First-principles data

Formula; Symmetry; System; Theory; Remark; Result
3R delafossite YCuO2; -; -; r²SCAN+rVV10; -; "crystallographic density D_x 5.04 g/cc; energy above the convex hull of competing phases 39 meV per atom; atomisation energy per atom 6.16 eV atom⁻¹"
Bi3TiO7; C2221, No. 20; -; DFT (r2SCAN); -; "intermediate-to-maximum principal plasma frequency ratio 0.72; total solar absorptance of a smooth, flat surface 79 %; light transmittance τ_v of a layer of thickness 10 nm under daylight illumination 81 %; −Re(ε)/Im(ε) at a wavelength of 633 nm 0.00; reflectivity R(λ = 633 nm) 17 %; reflectance difference between polarizations at 633 nm 3 points"
CdGa2SiP4; I-4, No. 82; -; DD-r²SCANH with spin-orbit coupling; -; DD-r2SCANH minimum direct gap minus fundamental gap 0.03 eV
MgZn2S3; Imm2; temperature: 300; r²SCAN+rVV10; -; lattice contribution to the c-axis thermal conductivity at 300 K from Boltzmann transport theory at the r2SCAN level 17.25 W/mK
Al2Si; Immm, No. 71; -; DFT (r2SCAN); -; "rigidity modulus 26 GPa; tensile modulus 70 GPa"
LiPrTe; I4/mmm, No. 139; -; anisotropic Eliashberg theory in r²SCAN; -; anisotropic Eliashberg T_c (r2SCAN) 0.0 K
Mo2O3; R-3c; -; r²SCAN+U; -; "rigidity modulus 59 GPa; tensile modulus 161 GPa"
Cr20O29S; C2, No. 5; -; r²SCAN+U; -; "rigidity modulus 116 GPa; tensile modulus 297 GPa"
Cs2Ni2W3O12; P213, No. 198; -; r²SCAN+U; the magnetic order is undecided; "maximum atomic magnetic moment μ_max 1.74 μ_B; saturation magnetization 0.00 T; E(lowest non-FM order) − E(FM) -1 meV per magnetic atom"
Au2MoO4; C222, No. 21; -; r²SCAN+rVV10; -; "crystallographic density D_x 8.46 g/cc; energy above the convex hull of competing phases 161 meV per atom; atomisation energy per atom 4.65 eV atom⁻¹"
MgCrP2O7; C2, No. 5; -; r²SCAN+U; the crystal is unstable; energy released on reaction with ice 0.76 eV per molecule
Cu2Te; P63/mmc, No. 194; -; DFT (r2SCAN); -; average volume per atom 17.6 Å³/atom
HgBe2Te3; Cc, No. 9; -; HSEsol; -; "calculated minimum vertical gap between the valence and conduction bands 2.31 eV; crystallographic density D_x 6.59 g/cc"
α-NaVO3; -; -; DFT (r2SCAN); -; "rigidity modulus 21 GPa; tensile modulus 52 GPa"
Sn3Te4; R-3m, No. 166; -; rev-vdW-DF2; -; magnetic moment per atom 0.00 Bohr magnetons per atom
GaO; Amm2; -; DFT (r2SCAN); -; average volume per atom 16.9 Å³/atom
double perovskite Ba2ErRuO6; -; (100) facet; DFT (r2SCAN); may be polar; surface energy per unit area 1.17 J m-2
YFe3RhAs12; R-3; -; DFT (r2SCAN); -; "crystallographic density D_x 7.23 g/cc; energy above the convex hull of competing phases 22 meV per atom; atomisation energy per atom 3.79 eV atom⁻¹"
AgCd3; I4/mmm, No. 139; -; DFT (r2SCAN); -; calculated energy gap 0.00 eV
half-Heusler TaIrGe; -; -; DFT (r2SCAN); -; incompressibility 216 GPa
CsK2As; Fm-3m, No. 225; temperature: 300; Boltzmann equation in r²SCAN+rVV10; -; mean fractional phonon linewidth at T = 300 K from r²SCAN Boltzmann transport calculations 13.33 %
KInSb4; C2, No. 5; -; r²SCAN+rVV10; -; incompressibility 17 GPa
Cr(SO4)F; C2/c; -; hybrid DFT (HSE06); -; "Δn at 193 nm (HSE06 bands) 0.164; real part of the complex refractive index at 193 nm from HSE06 bands 1.89"
Mg5Hg3; P63/mcm; -; DFT (r2SCAN); -; bulk resistivity at room temperature 13.8 μΩ cm